CHCCHCHC/Cu(111) adsorption system
functional: rev-vdW-DF2
shortest bond from adsorbate C to surface Cu: 1.92 Å
longest C-C bond length within the adsorbate: 1.43 Å
C-H bond length within the adsorbate: 1.10 Å